First-principles data

We ran r2SCAN on trigonal ZnMg₂O₃ (101̄2) (P3̄m1) and found that its surface formation energy is 1.00 J/m².